{"compound": "monoclinic Mo4SSe7", "space_group": "No. 8", "system": "+0.8% [010] uniaxial strain", "method": "PET-OMat-S+D3(BJ) (machine-learned potential)", "volume [Å³/atom]": 19.6}
{"compound": "trigonal Ga5AlPAs5", "space_group": "No. 156", "method": "SevenNet-0 (machine-learned potential)", "volume [Å³/atom]": 23.2}